crystal  space group  system  method  remark  result  observed
ThIr2  Fd-3m  -  MACE-MPA-0 (machine-learned potential)  -  shear modulus (Hill average) 46.18 GPa; Young's modulus (Hill average) 129.1 GPa; elastic constant C11 250.2 GPa; elastic constant C12 191.4 GPa; elastic constant C44 62.51 GPa; Poisson's ratio (Hill average) 0.398  -
SrGeS3  R32  -  MACE-MPA-0 (machine-learned potential)  -  shear modulus (Hill average) 7.46 GPa; Young's modulus (Hill average) 21.37 GPa; elastic constant C11 65.12 GPa; elastic constant C12 61.09 GPa; elastic constant C13 38.98 GPa; elastic constant C33 67.16 GPa  -
thallium monoiodide (TlI)  Fm-3m  -  DFT (LDA)  -  shear modulus (Hill average) 8.88 GPa; Young's modulus (Hill average) 23.58 GPa; energy relative to the Cmcm structure 18.36 meV/atom; Poisson's ratio (Hill average) 0.328  -
YCd4PO4  P4/mmm  -  PET-OMat-S (machine-learned potential)  -  shear modulus (Hill average) 32.50 GPa; Young's modulus (Hill average) 86.58 GPa; elastic constant C11 149.4 GPa; elastic constant C12 84.25 GPa; elastic constant C13 48.06 GPa; elastic constant C33 125.9 GPa  -
La2FeMnO6  Fm-3m  -  PET-OMat-S (machine-learned potential)  -  shear modulus (Hill average) 53.63 GPa; Young's modulus (Hill average) 138.9 GPa; elastic constant C11 147.7 GPa; elastic constant C12 95.65 GPa; elastic constant C44 86.71 GPa  -
rock-salt gallium mononitride  Fm-3m  -  DFT-PBEsol  -  shear modulus (Hill average) 153.5 GPa; Young's modulus (Hill average) 377.1 GPa; elastic constant C11 354.8 GPa; elastic constant C12 170.0 GPa; elastic constant C44 215.6 GPa  GaN (P63mc): shear modulus 118 GPa; GaN (wurtzite, P63mc): Young's modulus 287 GPa
In2PAs  I-42d  -  DFT-PBE  doubtful  shear modulus (Hill average) 26.30 GPa; Young's modulus (Hill average) 67.81 GPa; elastic constant C11 77.12 GPa; elastic constant C12 41.58 GPa; elastic constant C13 42.07 GPa; elastic constant C33 76.68 GPa  -
CaPbNb2O6  P4/mmm  -  MACE-MPA-0 (machine-learned potential)  -  shear modulus (Hill average) 50.70 GPa; Young's modulus (Hill average) 138.4 GPa; elastic constant C11 306.6 GPa; elastic constant C12 115.3 GPa; elastic constant C13 101.9 GPa; elastic constant C33 293.4 GPa  -
CoFe  Pm-3m  -  PET-OMat-S (machine-learned potential)  -  shear modulus (Hill average) 78.63 GPa; Young's modulus (Hill average) 205.7 GPa; elastic constant C11 232.4 GPa; elastic constant C12 151.6 GPa; elastic constant C44 122.5 GPa; Poisson's ratio (Hill average) 0.308  -
MgIn3  Pm-3m  -  MACE-MPA-0 (machine-learned potential)  -  shear modulus (Hill average) 9.09 GPa; Young's modulus (Hill average) 25.18 GPa; elastic constant C11 47.69 GPa; elastic constant C12 31.03 GPa; elastic constant C44 9.63 GPa; Poisson's ratio (Hill average) 0.385  -
K2Ge2Si2O7  P-3m1  -  SevenNet-0 (machine-learned potential)  -  shear modulus (Hill average) 26.26 GPa; Young's modulus (Hill average) 66.35 GPa; Poisson's ratio (Hill average) 0.263; longitudinal speed of sound in a polycrystal 5.047 km/s; transverse speed of sound in a polycrystal 2.861 km/s; elastic Debye temperature 379.1 K  -
MoSSe  P-3m1  -  PET-OMAD-S+D3(BJ) (machine-learned potential)  -  shear modulus (Hill average) 45.06 GPa; Young's modulus (Hill average) 112.9 GPa; elastic constant C11 223.7 GPa; elastic constant C12 65.17 GPa; elastic constant C13 28.49 GPa; elastic constant C33 83.78 GPa  -
Zr2TiCrN4  P2/m  -  PET-OMat-S (machine-learned potential)  -  shear modulus (Hill average) 117.7 GPa; Young's modulus (Hill average) 300.1 GPa; highest zone-centre vibration of the computed cell 541.0 cm⁻¹; Poisson's ratio (Hill average) 0.275; longitudinal speed of sound in a polycrystal 7.598 km/s; transverse speed of sound in a polycrystal 4.235 km/s  -
lithium bismuthate (LiBiO3)  R-3c  -  SevenNet-l3i5 (machine-learned potential)  -  shear modulus (Hill average) 54.08 GPa; Young's modulus (Hill average) 136.6 GPa; elastic constant C11 175.0 GPa; elastic constant C12 64.85 GPa; elastic constant C13 64.13 GPa; elastic constant C33 133.8 GPa  -
CsBaClBr2  P4/mmm  cell parameters taken from CsPbClBr2  DFT-PBE  -  shear modulus (Hill average) 8.17 GPa; Young's modulus (Hill average) 22.52 GPa; elastic constant C11 72.29 GPa; elastic constant C12 8.83 GPa; elastic constant C13 9.71 GPa  -
LuSc4N5  I4/m  -  DFT-PBEsol  doubtful  shear modulus (Hill average) 163.1 GPa; Young's modulus (Hill average) 387.0 GPa; elastic constant C11 422.9 GPa; elastic constant C12 98.42 GPa; elastic constant C13 98.50 GPa; elastic constant C33 417.5 GPa  -